HISS predicts that interstitial Co in 4H-SiC (P63mc) (net spin 2 μB at charge +1 and 1 μB at charge 0, in a metastable form at charge +1) (remark: one charge is never the lowest (negative U); such values missed their lab check) has a vertical emission energy for radiative capture of an electron by the defect in charge state +1 of 1.24 eV, an E$_{abs}$ for electron photoemission to the conduction band from q = 0 (vertical) of 2.23 eV, a vertical emission energy for recombination of a valence band hole with the defect in charge state 0 of 1.45 eV and a Franck-Condon photoionization energy for hole release from charge +1 of 2.45 eV.

r²SCAN predicts that an interstitial Mo atom in m-HfO$_2$ (net spin 2 μB at charge +4 and 1 μB at charge +3) (remark: the spin is unsure; an unsure charge correction; such energies were too low in their lab check) has a vertical emission energy for radiative capture of an electron by the defect in charge state +4 of 2.51 eV and an E$_{abs}$ for electron photoemission to the conduction band from q = +3 (vertical) of 4.07 eV.

DD-r2SCAN gives the vacancy–Ga complex ($\mathrm{v_{Si}}$–$\mathrm{Ga_{Si}}$) in zinc-blende Si$_{0.5}$Ge$_{0.5}$ (an ordered alloy, net spin 1 μB at charge 0 and 0 μB at charge -1) (remark: the same atoms are lower as another defect; the spin is unsure; may be a broken-symmetry spin state; such values missed their lab check) a vertical emission energy for radiative capture of an electron by the defect in charge state 0 of 0.76 eV, an E$_{abs}$ for electron photoemission to the conduction band from q = -1 (vertical) of 0.91 eV, a vertical emission energy for recombination of a valence band hole with the defect in charge state -1 of 0.19 eV and a Franck-Condon photoionization energy for hole release from charge 0 of 0.34 eV.

DD-r2SCAN predicts that a substitutional Pt impurity at the Ga site in CuAu-I ordered In$_{0.5}$Ga$_{0.5}$As (P$\bar{4}$m2) (net spin 0 μB at charge +1 and 1 μB at charge 0) (remark: the spin is unsure; such values missed their lab check) has a vertical emission energy for radiative capture of an electron by the defect in charge state +1 of 0.39 eV, an E$_{abs}$ for electron photoemission to the conduction band from q = 0 (vertical) of 0.53 eV, a vertical emission energy for recombination of a valence band hole with the defect in charge state 0 of 0.13 eV and a Franck-Condon photoionization energy for hole release from charge +1 of 0.27 eV.

r²SCAN predicts that the vacancy–Be complex ($\mathrm{v_{Al}}$–$\mathrm{Be_{Al}}$) in wurtzite AlN (P6$_3$mc) (net spin 0 μB at charge 0 and 1 μB at charge -1) (remark: the spin is unsure; may be a broken-symmetry spin state; such energies were too low in their lab check) has a vertical emission energy for radiative capture of an electron by the defect in charge state 0 of 3.56 eV, an E$_{abs}$ for electron photoemission to the conduction band from q = -1 (vertical) of 4.47 eV, a vertical emission energy for recombination of a valence band hole with the defect in charge state -1 of 0.44 eV and a Franck-Condon photoionization energy for hole release from charge 0 of 1.35 eV.

HSE06 gives an interstitial Pt atom in wurtzite GaN (P6$_3$mc) (net spin 0 μB at charge +2 and 1 μB at charge +1) (remark: such energies were too low in their lab check) a vertical emission energy for radiative capture of an electron by the defect in charge state +2 of 1.75 eV and a Franck-Condon photoionization energy for hole release from charge +2 of 1.46 eV.

r²SCAN predicts that the vacancy–Al complex ($\mathrm{v_{O}}$–$\mathrm{Al_{Zn}}$) in monoclinic ZnGaInO$_4$ (P2/m) (with its cations ordered, on the O site with 2 Ga + 2 Zn neighbours at a mean 2.03 Å, net spin 1 μB at charge +2 and 0 μB at charge +1, in a metastable form at charge +2) (remark: one charge is never the lowest (negative U); the pair isn't bound at some charges; such energies were too low in their lab check) has a vertical emission energy for radiative capture of an electron by the defect in charge state +2 of 0.11 eV and a Franck-Condon photoionization energy for hole release from charge +2 of 1.68 eV.

DD-r2SCAN gives S on Si's site next to interstitial H in diamond cubic Si (Fd-3m) (net spin 0 μB at charge +1 and 1 μB at charge 0) (remark: depends on the cell's size; such values missed their lab check) a vertical emission energy for radiative capture of an electron by the defect in charge state +1 of 0.08 eV, an E$_{abs}$ for electron photoemission to the conduction band from q = 0 (vertical) of 0.15 eV, a vertical emission energy for recombination of a valence band hole with the defect in charge state 0 of 1.00 eV and a Franck-Condon photoionization energy for hole release from charge +1 of 1.07 eV.

r²SCAN gives a substitutional Pd impurity at the Si site in low quartz (SiO$_2$) (net spin 1 μB at charge -1 and 0 μB at charge -2, in a metastable form at charge -1) (remark: a lower state was found; such energies were too low in their lab check) a vertical emission energy for radiative capture of an electron by the defect in charge state -1 of 1.19 eV, an E$_{abs}$ for electron photoemission to the conduction band from q = -2 (vertical) of 3.45 eV, a vertical emission energy for recombination of a valence band hole with the defect in charge state -2 of 3.16 eV and a Franck-Condon photoionization energy for hole release from charge -1 of 5.42 eV.

DD-r2SCAN predicts that an interstitial Rh atom in α-Al$_2$O$_3$ (R$\bar{3}$c) (net spin 1 μB at charge 0 and 0 μB at charge -1) (remark: such values missed their lab check) has a vertical emission energy for radiative capture of an electron by the defect in charge state 0 of 1.01 eV, an E$_{abs}$ for electron photoemission to the conduction band from q = -1 (vertical) of 5.18 eV, a vertical emission energy for recombination of a valence band hole with the defect in charge state -1 of 4.96 eV and a Franck-Condon photoionization energy for hole release from charge 0 of 9.14 eV.

r²SCAN gives a substitutional W impurity at the Zr site in monoclinic ZrO$_2$ (P2$_1$/c) (net spin 1 μB at charge +1 and 2 μB at charge 0) (remark: the host also self-traps holes; such energies were too low in their lab check) a vertical emission energy for recombination of a valence band hole with the defect in charge state 0 of 2.02 eV and a Franck-Condon photoionization energy for hole release from charge +1 of 3.71 eV.

r²SCAN predicts that an interstitial Ir atom in β-Si$_3$N$_4$ (net spin 0 μB at charge +3 and 1 μB at charge +2) (remark: such energies were too low in their lab check) has a vertical emission energy for radiative capture of an electron by the defect in charge state +3 of 3.93 eV and a Franck-Condon photoionization energy for hole release from charge +3 of 1.06 eV.

HSE06 predicts that a substitutional W impurity at the Hf site in monoclinic ordered Hf$_{0.5}$Zr$_{0.5}$O$_2$ (Pc) (net spin 3 μB at charge -1 and 2 μB at charge -2) (remark: one charge is never the lowest (negative U); the host also self-traps holes; such energies were too low in their lab check) has a vertical emission energy for recombination of a valence band hole with the defect in charge state -2 of 3.84 eV.

DD-r2SCAN predicts that a substitutional Pt impurity at the Ga site in beta-Ga$_2$O$_3$ (C2/m) (on the Ga site with 6 O neighbours at a mean 2.00 Å, net spin 1 μB at charge 0 and 0 μB at charge -1) (remark: a lower electronic state was found; the host also self-traps holes; such values missed their lab check) has a vertical emission energy for recombination of a valence band hole with the defect in charge state -1 of 3.25 eV.

HISS predicts that a substitutional O atom in Ge-I (net spin 1 μB at charge -1 and 0 μB at charge -2) (remark: it has rearranged away from the named sites; such values missed their lab check) has a vertical emission energy for radiative capture of an electron by the defect in charge state -1 of 0.14 eV, an E$_{abs}$ for electron photoemission to the conduction band from q = -2 (vertical) of 0.43 eV, a vertical emission energy for recombination of a valence band hole with the defect in charge state -2 of 0.63 eV and a Franck-Condon photoionization energy for hole release from charge -1 of 0.92 eV.

HSE06 predicts that a missing Si atom in orthorhombic Si$_2$N$_2$O (Cmc2$_1$) (net spin 1 μB at charge -1 and 0 μB at charge -2, in a metastable form at charge -1) (remark: one charge is never the lowest (negative U); such energies were too low in their lab check) has a vertical emission energy for radiative capture of an electron by the defect in charge state -1 of 3.25 eV, an E$_{abs}$ for electron photoemission to the conduction band from q = -2 (vertical) of 5.30 eV, a vertical emission energy for recombination of a valence band hole with the defect in charge state -2 of 1.30 eV and a Franck-Condon photoionization energy for hole release from charge -1 of 3.35 eV.

r²SCAN predicts that the H–vacancy complex ($\mathrm{H_{i}}$–$\mathrm{v_{O}}$) in c-In$_2$O$_3$ (net spin 0 μB at charge +3 and 1 μB at charge +2) (remark: one charge is never the lowest (negative U); the pair isn't bound at some charges; the host also self-traps holes; such energies were too low in their lab check) has a vertical emission energy for recombination of a valence band hole with the defect in charge state +2 of 1.02 eV.

HSE06 gives a substitutional Mn impurity at the La site in hexagonal La$_2$O$_3$ (net spin 1 μB at charge +3 and 2 μB at charge +2) (remark: the spin is unsure; may be a broken-symmetry spin state; such energies were too low in their lab check) a vertical emission energy for radiative capture of an electron by the defect in charge state +3 of 3.59 eV.

DD-r2SCAN predicts that a missing O atom in wurtzite ZnO (P6$_3$mc) (net spin 1 μB at charge +1 and 0 μB at charge 0) (remark: one charge is never the lowest (negative U); such values missed their lab check) has a vertical emission energy for radiative capture of an electron by the defect in charge state +1 of 0.26 eV, an E$_{abs}$ for electron photoemission to the conduction band from q = 0 (vertical) of 2.61 eV, a vertical emission energy for recombination of a valence band hole with the defect in charge state 0 of 0.74 eV and a Franck-Condon photoionization energy for hole release from charge +1 of 3.09 eV.